Computed values

InAl5 (P2/m, #10)
functional: vdW-DF-cx
computed electronic band gap: 0.00 eV

MgCo4Ga3 (R-3m, #166), substitutional Si on the Ga site (8-fold site), 1 in 12
functional: HSE06
D(E) averaged from about 0.4 eV below to about 0.4 eV above EF: 0.166 states/eV per atom

Mg5Pd4In4 (I4/m), (101) surface, 9.9 Å film
functional: r²SCAN
average nearest-neighbor distance ⟨dNN⟩: 2.658 angstrom
vertical distance between the film's topmost and bottommost nuclei: 9.220 angstrom
minimum atomic pair distance r_min: 2.558 angstrom

Mg5Rh4In (P4/mmm, #123), neutral vacant Mg site (site 1 of 3), 40-atom cell, from the pure elements
functional: PBEsol
E_f: 3.60 eV

KAuBr3, thin film exposing the (100) face, about 11 Å thick (on the ordered crystal's own axes), with I for the outermost Br
functional: PBEsol
remark: doubtful
computed direct gap Eg,dir: 0.598 eV

MgTi2Pt2 (P4/mbm, #127), (100) surface plane, 11.3 Å film
functional: optB88-vdW
remark: doubtful: it includes the strain energy of another functional's geometry
specific surface energy: 2.27 J/m²

RbO2F2 (C2/m, #12)
functional: v2-sregTM
D(E) averaged from about 0.2 eV below to about 0.2 eV above EF: 0.862 states/eV per atom

CaZnGe (P-6m2, #187), (11-20) surface plane, 8.4 Å film
functional: LDA
WF: 3.40 eV

KCuO2 (Cmcm), (100) surface, 6.7 Å film
functional: GAM
remark: doubtful: it includes the strain energy of another functional's geometry
specific surface energy: 0.29 J/m²

Ca3IrSn3 (P-1, #2), neutral native Ca interstitial, 28-atom cell
functional: r²SCAN
maximum change in position of a host atom: 0.521 angstrom

D019 Ni3Sn, substitutional Ga on the Sn site, 1 in 6
functional: PBEsol
ΔE_sub: -0.24 eV

Ba2AuGa3Ge4 (P-4m2), neutral Ga vacancy (4-fold site), 30-atom cell, from the pure elements
functional: r2SCAN+SOC
remark: doubtful: it includes the strain energy of another functional's geometry
E_f: 0.04 eV